DFT (PBE) predicts that the NbMo (100) surface (Cmmm) (9.7 Å film) has a surface energy per unit area of 3.07 J m-2. HSE06 hybrid DFT predicts that ordered Rb0.5K0.5H (R-3m) has a computed widest band gap in the vicinity of the Fermi level of 4.206 eV and a computed electronic gap between occupied and empty levels of 4.206 eV. DFT (PBEsol) gives the ordered Mg0.25Cd0.25Zn0.5O (010) surface (Cm) (8.3 Å film) an ionisation energy of 5.74 eV. PBEsol+D3(BJ) predicts that the ordered Ga0.5Al0.5As (010) surface (Pmc21) (13.8 Å film) (remark: doubtful: it includes the strain energy of another functional's geometry) has a surface energy per unit area of 0.97 J m-2. DFT (PBEsol) predicts that the WOS (100) surface (Cmmm) (13.8 Å film) has a DOS near E_F (about ±0.2 eV) of 0.614 states/eV per atom. DFT (PBE) gives a 2D sheet of Zr3PtSe8 a computed bandgap energy of 0.28 eV. PBE+rVV10L predicts that Ca2HfRuO6 (I4/m) has a magnetization M of 0.20 μ_B/atom. DFT (PBEsol) gives the ordered Hf0.5Zr0.5O2 (010) surface (Pc) (5.0 Å film) an ionisation energy of 7.24 eV. DFT (PBE) gives the (001) surface of SrZrO3 (Pnma) (11.7 Å film) a CBM depth below vacuum of 1.95 eV. rev-vdW-DF2 gives WPtS3Te (P3m1) a DOS near E_F (about ±0.4 eV) of 0.451 states/eV per atom. rev-vdW-DF2 gives the hexagonal tungsten mononitride (11-20) surface (P-6m2) (8.5 Å film) a computed bandgap energy of 0.00 eV. MACE-MPA-0 (machine-learned potential) gives a neutral In-on-Te antisite in InTe (Fm-3m) (32-atom cell, In-rich) an energy of formation of 0.03 eV. SevenNet-l3i5 (machine-learned potential) predicts that KRb3Hg2O4 (Amm2) has a cell volume per atom of 25.4 Å³ per atom. SevenNet-l3i5+D3(BJ) (machine-learned potential) predicts that ordered Ge0.25Sn0.75O2 (P2/m) has a bulk modulus K of 189 GPa. r2SCAN meta-GGA predicts that the IrSbTe (100) surface (Pca21) (12.8 Å film) has an ionisation energy of 4.93 eV. LAK gives Ge7C (P-3m1) a DOS near E_F (about ±0.4 eV) of 0.074 states/eV per atom. DFT (PBE) gives Pb substituting for Ga in YScGaN3 (P3m1) (1 in 4) a computed widest band gap in the vicinity of the Fermi level of 0.848 eV and a computed electronic gap between occupied and empty levels of 0.000 eV. DFT (PBE) predicts that a neutral Si vacancy (site 3 of 5) in PbGeSi14 (P-42m) (32-atom cell) has a computed electronic gap between occupied and empty levels of 0.000 eV. revPBE+D3 predicts that a (0001) film of MgSnO3 (about 10 Å thick, with Cd for the outermost Mg) has an ionisation energy of 5.61 eV. DFT (PBEsol) gives the ordered Mg0.2Hg0.2Zn0.6S (11-20) surface (R3m) (3.9 Å film) a CBM depth below vacuum of 3.59 eV. DFT (PBEsol) predicts that a neutral Sn-on-Co antisite defect in Remeika phase La3Co4Sn13 (40-atom cell) has an average nearest-neighbor outward relaxation at the defect site of 0.267 angstrom and a maximum displacement of a host atom from its unrelaxed position of 0.278 angstrom. DFT (PBE) gives CuO (P42/mmc) a DOS near E_F (about ±0.2 eV) of 0.547 states/eV per atom and a Fermi velocity averaged over the Fermi surface of 3.020 10⁵ m/s. rigid-ion Morse (force field) predicts that the theta-alumina (100) surface (C2/m) (17.4 Å film) has a surface energy per unit area of 1.73 J m-2. In experiments on Al2O3 (phase not stated), the mean surface energy is 0.905 J/m² (polycrystal). DFT (PBEsol) predicts that F-site O (2-fold site) in Y4As3F3 (P2/m) (16.7% O) (remark: doubtful) has a net spin magnetisation per cell of 0.000 μ_B and a highest spin moment of any atom of 0.000 μ_B.